NaLiO8Cl2 (space group #38), (0 1 0) surface plane, 10.2 Å slab by HSE06@PBE → calculated VBM–CBM gap 7.4 eV
Sn2S3Se (space group Cm) by r2SCAN+D3(BJ) → hole conductivity effective mass (directional harmonic mean) 0.600 m0